Calculated properties

* KCu4Se3 in No. 123: r2SCAN volume 19.4 Å³/atom
* IrAsSe in No. 31: r²SCAN+rVV10 net moment 0.00 μB/atom
* MgSi4C4O in No. 156: r²SCAN+rVV10 density 3.26 g/cm³, cohesive energy 6.29 eV/atom
* Hg4BeSe5 in No. 82: r²SCAN+rVV10 energy of formation -0.35 eV/atom
* Mg2Mn3O8 in No. 212: HSE06 (remark: the magnetic order is undecided) largest atomic moment 2.52 μB, magnetisation 0.25 T, lead of parallel spins over the best other order 0.0 meV per magnetic atom
* MnPt2Zn2Al2 in No. 166: r2SCAN bulk modulus 143 GPa
* SmBe2Si2 in I4/mmm, (103) surface: r2SCAN surface energy 0.81 J/m2
* Cu24Al7Sb in No. 221: LDA shear modulus 54 GPa, Young's modulus 145 GPa
* KNi4Sc16Ge4Te16 in P2/m: r²SCAN+rVV10 energy of formation -1.25 eV/atom
* YPd3Ag2Hg in No. 65, (010)-oriented surface: r2SCAN work function 4.24 eV
* Y4N2SF2 in No. 166: r2SCAN net moment 0.00 μB/atom
* SrCaBiTaO6 in P21, (10-1) surface: r2SCAN surface energy 0.77 J/m2